r2SCAN predicts that Ge$_4$Rh$_4$Y$_3$ (Immm) has a DOS at the Fermi level of 0.48 per eV per atom.

r2SCAN gives SrNi9Zn4 (I4/mcm) a DOS at the Fermi level of 0.74 per eV per atom.

r2SCAN+rVV10 gives CuMnSn2Te5 (Cmc21) a DOS at the Fermi level of 0.49 per eV per atom.

r2SCAN predicts that Pt$_3$YZn$_2$ (P6/mmm) has a DOS at the Fermi level of 0.43 per eV per atom.

r2SCAN predicts that In$_5$RhZr (P4/mmm) has a DOS at the Fermi level of 0.36 per eV per atom.

r2SCAN predicts that Sr3Ca4Sn3N2 (Cmmm) has a DOS at the Fermi level of 0.11 per eV per atom.

r2SCAN gives BaAg3Cd2 (P6/mmm) a DOS at the Fermi level of 0.39 per eV per atom.

r2SCAN gives Mo$_3$V$_4$W$_4$ (C2/m) a DOS at the Fermi level of 0.52 per eV per atom.

r2SCAN gives Mg5Pt2Ag (Pbam) a DOS at the Fermi level of 0.28 per eV per atom.

r2SCAN predicts that CDyFe$_2$Si (Cmcm) has a DOS at the Fermi level of 0.35 per eV per atom.

r2SCAN gives FePd4ZnGa2 (P4/mmm) a DOS at the Fermi level of 0.41 per eV per atom.

r2SCAN predicts that AlAuSc$_2$ (P4/mmm) has a DOS at the Fermi level of 0.51 per eV per atom.

r2SCAN gives AsGe$_2$Pd$_8$ (C2/m) a DOS at the Fermi level of 0.32 per eV per atom.

r2SCAN gives MgOSc$_3$ (Cm) a DOS at the Fermi level of 0.67 per eV per atom.

r2SCAN gives AlCr$_4$Ti (F$\bar{4}$3m) a DOS at the Fermi level of 0.79 per eV per atom.

r2SCAN predicts that Au$_3$Ca$_2$Pd (Pmm2) has a DOS at the Fermi level of 0.32 per eV per atom.